{"compound": "monoclinic Cs3Ac2NpS6", "space_group": "C2/m", "method": "r2SCAN+rVV10", "electron DOS effective mass [m₀]": 1.2, "N_c at room temperature [per cm³]": 3.3e+19, "ΔE to next CB (same spin) [eV]": 0.30, "m_h* [m₀]": 42, "hole density-of-states effective mass [m₀]": 16, "N_v at room temperature [per cm³]": 1.7e+21}
{"compound": "tetragonal Ba4OF6", "space_group": "P4_2/nmc", "method": "r²SCAN", "electron DOS effective mass [m₀]": 0.59, "N_c at room temperature [per cm³]": 1.1e+19, "energy separation to the next conduction band [eV]": 0.65, "m_h* [m₀]": 37, "hole density-of-states effective mass [m₀]": 34, "N_v at room temperature [per cm³]": 5e+21}
{"compound": "rhombohedral NaTl2CeI6", "space_group": "R3", "method": "r2SCAN+U", "electron DOS effective mass [m₀]": 21, "N_c at room temperature [per cm³]": 2.3e+21, "ΔE to next CB (same spin) [eV]": 0.00, "ΔE from CBM to opposite-spin CBM [eV]": 0.89, "hole density-of-states effective mass [m₀]": 19, "N_v at room temperature [per cm³]": 2.1e+21}
{"compound": "trigonal Rb3YNb2O8", "space_group": "P-3m1", "method": "r²SCAN", "electron DOS effective mass [m₀]": 1.8, "N_c at room temperature [per cm³]": 6e+19, "energy separation to the next conduction band [eV]": 0.00, "m_h* [m₀]": 4.1, "hole density-of-states effective mass [m₀]": 9.0, "N_v at room temperature [per cm³]": 6.8e+20}
{"compound": "K3GaO3", "space_group": "C2/m", "method": "r²SCAN", "electron DOS effective mass [m₀]": 0.44, "N_c at room temperature [per cm³]": 7.4e+18, "energy separation to the next conduction band [eV]": 2.74, "m_h* [m₀]": 17, "hole density-of-states effective mass [m₀]": 15, "N_v at room temperature [per cm³]": 1.5e+21}
{"compound": "rhombohedral AgBi2VO6", "space_group": "R3", "method": "r²SCAN", "electron DOS effective mass [m₀]": 6.5, "N_c at room temperature [per cm³]": 4.2e+20, "energy separation to the next conduction band [eV]": 0.14, "m_h* [m₀]": 2.0, "hole density-of-states effective mass [m₀]": 7.7, "N_v at room temperature [per cm³]": 5.4e+20}
{"compound": "rhombohedral Ra2CdB6O12", "space_group": "R-3", "method": "r²SCAN", "electron DOS effective mass [m₀]": 0.49, "N_c at room temperature [per cm³]": 8.7e+18, "energy separation to the next conduction band [eV]": 2.00, "m_h* [m₀]": 3.3, "hole density-of-states effective mass [m₀]": 9.9, "N_v at room temperature [per cm³]": 7.8e+20}
{"compound": "SrPbS2", "space_group": "P4/mmm", "method": "r2SCAN+rVV10", "electron DOS effective mass [m₀]": 0.38, "N_c at room temperature [per cm³]": 5.9e+18, "energy separation to the next conduction band [eV]": 0.37, "m_h* [m₀]": 0.18, "hole density-of-states effective mass [m₀]": 0.27, "N_v at room temperature [per cm³]": 3.6e+18}
{"compound": "trigonal LaNpO2S", "space_group": "P3m1", "method": "r²SCAN", "electron DOS effective mass [m₀]": 0.80, "N_c at room temperature [per cm³]": 1.8e+19, "ΔE to next CB (same spin) [eV]": 0.17, "ΔE from CBM to opposite-spin CBM [eV]": 0.16, "m_h* [m₀]": 15, "hole density-of-states effective mass [m₀]": 13}
{"compound": "orthorhombic Ag2CoF4", "space_group": "Pbca", "method": "r2SCAN+U", "electron DOS effective mass [m₀]": 0.53, "N_c at room temperature [per cm³]": 9.6e+18, "ΔE to next CB (same spin) [eV]": 0.94, "m_h* [m₀]": 9.3, "hole density-of-states effective mass [m₀]": 8.2, "N_v at room temperature [per cm³]": 5.9e+20}
{"compound": "KUSe3S", "space_group": "P21/m", "method": "r2SCAN+rVV10", "electron DOS effective mass [m₀]": 18, "N_c at room temperature [per cm³]": 1.8e+21, "ΔE to next CB (same spin) [eV]": 0.00, "m_h* [m₀]": 5.9, "hole density-of-states effective mass [m₀]": 12, "N_v at room temperature [per cm³]": 1.1e+21}
{"compound": "orthorhombic Na4Au2BiP", "space_group": "Amm2", "method": "r²SCAN", "electron DOS effective mass [m₀]": 0.46, "N_c at room temperature [per cm³]": 7.8e+18, "energy separation to the next conduction band [eV]": 0.33, "m_h* [m₀]": 0.36, "hole density-of-states effective mass [m₀]": 1.4, "N_v at room temperature [per cm³]": 3.9e+19}
{"compound": "borcarite Ca4Mg[B4O6(OH)6](CO3)2", "method": "r2SCAN+rVV10", "electron DOS effective mass [m₀]": 1.8, "N_c at room temperature [per cm³]": 5.9e+19, "energy separation to the next conduction band [eV]": 0.71, "m_h* [m₀]": 6.6, "hole density-of-states effective mass [m₀]": 7.5, "N_v at room temperature [per cm³]": 5.1e+20}
{"compound": "monoclinic Na2In2SiS6", "space_group": "Cc", "method": "r²SCAN", "electron DOS effective mass [m₀]": 0.41, "N_c at room temperature [per cm³]": 6.6e+18, "energy separation to the next conduction band [eV]": 0.49, "m_h* [m₀]": 3.5, "hole density-of-states effective mass [m₀]": 5.1, "N_v at room temperature [per cm³]": 2.9e+20}
{"compound": "monoclinic magnesium pyrovanadate", "space_group": "C2/m", "method": "r²SCAN", "electron DOS effective mass [m₀]": 8.9, "N_c at room temperature [per cm³]": 6.7e+20, "energy separation to the next conduction band [eV]": 0.02, "m_h* [m₀]": 2.8, "hole density-of-states effective mass [m₀]": 3.5, "N_v at room temperature [per cm³]": 1.6e+20}
{"compound": "monoclinic RbCr5Se8", "space_group": "C2/m", "method": "r²SCAN", "electron DOS effective mass [m₀]": 1.9, "N_c at room temperature [per cm³]": 6.6e+19, "ΔE to next CB (same spin) [eV]": 0.12, "ΔE from CBM to opposite-spin CBM [eV]": 0.73, "m_h* [m₀]": 1.4, "hole density-of-states effective mass [m₀]": 2.0}